Simulation summary

According to DFT (r2SCAN), the (10-16) surface of BeAlAsTe (P63mc) (remark: may be polar) has a surface energy per unit area of 0.82 J/m².
At the Boltzmann equation in the hybrid HSE06, with Y's mass set to 27 level, vaterite-type BO<sub>3</sub>Y (C2/c) (temperature: 300, mass of: Y, mass: 27.0) shows a direction-averaged lattice thermal conductivity κ<sub>lat</sub> at 300 K from the HSE06 phonon BTE with one element's atomic mass altered of 9.22 W/m-K, a lattice thermal conductivity along the most conductive direction at 300 K from the Boltzmann transport equation (HSE06, atomic mass of one element changed) of 11.10 W/m-K, a smallest eigenvalue of κ<sub>lat</sub> (HSE06, phonon BTE, T = 300 K, one element's mass altered) of 8.03 W/m-K, a lattice thermal conductivity anisotropy ratio κ<sub>max</sub>/κ<sub>min</sub> at 300 K (BTE, HSE06, one element's mass changed) of 1.38, an average isotopically pure lattice thermal conductivity at 300 K (BTE, HSE06, atomic mass of one element changed) of 9.26 W/m-K and a HSE06-BTE average phonon linewidth normalized by frequency at 300 K with mass substitution on one element of 1.50 %.
According to DFT (r2SCAN), CdGe<sub>6</sub>Te<sub>7</sub> (R3) has a volume per atom of 28.2 A^3/atom.
At the rev-vdW-DF2 level, Nb<sub>2</sub>Te<sub>3</sub> (P6<sub>3</sub>/mmc) shows a formation energy per atom of -0.35 eV atom⁻¹.